## cubic GeI3Rb
HSEsol results
theoretical Eg: 0.58 eV